Computed values

KTlO (C2/m), -2.4% uniaxial strain along [010] | evGW@r2SCAN | theoretical band gap 2.4 eV
C₆HBr₂N₃O₆ (No. 5), at 3 GPa | HLE17 | theoretical smallest direct gap 2.429 eV
CdSc₄Ir₂ (No. 166) | r2SCAN | density 8.123 g/cm³ | mean distance to the nearest neighbour 2.732 Å | lattice constant a 4.654 Å | lattice constant c 22.12 Å | mean distance from the Cd site to its 14 nearest neighbours 3.050 Å
RhBiS (P213), at 3 GPa | PBEsol | theoretical smallest direct gap 0.793 eV
C₁₀H₁₅N₃O₈ (No. 1) | r2SCAN+D3(BJ) (remark: doubtful) | hole mass (harmonic mean over directions) 3.332 m_e
Zr₂TiS₄Se₂ (No. 156), +3% uniaxial strain along [11-20], other dimensions held | SevenNet-l3i5+D3(BJ) (machine-learned potential) | energy relative to the unstrained cell 6.739 meV/atom | uniaxial stress, positive in tension 3.235 GPa
hexagonal close-packed Pt | PBEsol (remark: doubtful) | density of states within about 0.2 eV of the Fermi level 1.858 states/eV per atom
C10H6S2 (P-1), at 0.5 GPa | rVV10 (remark: doubtful) | hole mass (harmonic mean over directions) 2.781 m_e
ordered BaIn₁.₅Ga₀.₅O₄ (No. 143) | SG4 | volume 18 Å³ per atom
InGaAl₂BP₅ (No. 8) | PBEsol | theoretical smallest direct gap 0.516 eV
Hf5ZrS3 (R3) | MS-B86bl | energy of formation -1.0 eV per atom
Ba₂IrRhNb₂F₂ (No. 115) | PBEsol+DMFT | largest lasting moment of a d shell in the paramagnet 0.552 μB | largest instantaneous moment of a d shell 1.815 μB | mass enhancement of the quasiparticles 1.478
W₂Mo₃Ni (No. 47) | optB88-vdW | density of states within about 0.2 eV of the Fermi level 1.053 states/eV per atom
FePt₂Ga (No. 139), +2% uniaxial strain along [001] | LDA | net moment 0.8 μB per atom
PbRuO₃ (No. 62), at 8 GPa | LDA | density of states within about 0.4 eV of the Fermi level 0.740 states/eV per atom | largest spin moment on one atom 0.001 μB
tetragonal BaTiO₃ | GW (G0W0@PBE) | theoretical smallest direct gap 3.665 eV [experiment: smallest direct gap 3.05 eV (tetragonal, single crystal, 298 K, from k^2 extrapolation, optical absorption edge)]
Zr₃S₂Se₂Te₂ (No. 156), P3m1 order with 17% unlike pairs | rev-vdW-DF2 | density of states within about 0.4 eV of the Fermi level 0.302 states/eV per atom | energy relative to the P3m1 order with 33% unlike pairs 3.812 meV/atom
CuSe₂F (No. 20) | SevenNet-0 (machine-learned potential) (remark: doubtful: it relaxed to a cell whose proportions differ from the given one's by over 8%) | lowest optical phonon at the zone centre (negative if imaginary) -49.06 cm⁻¹
LaLuAl₂O₆ (No. 164), at 10 GPa | HSE06 | change in volume -5.045 %
HfPt2Se3Te3 (P31m) | r2SCAN+D3(BJ) | volume 27 Å³ per atom
Ag₃BiO₄ (No. 215) | AM05 (remark: without LO-TO splitting) | top optical phonon 428 cm⁻¹
Ca2HfTiO6 (P4/mbm) | optB88-vdW | theoretical band gap 2.0 eV
Ru₃Rh₂NiAl₂ (No. 123) | PET-OMat-S (machine-learned potential) | shear modulus (Hill average) 114.4 GPa | Young's modulus (Hill average) 292.0 GPa | elastic constant C11 385.6 GPa | elastic constant C12 107.7 GPa | elastic constant C13 176.7 GPa | elastic constant C33 270.5 GPa
Hf₂SnO (No. 43) | MS-PBEl | volume 18 Å³ per atom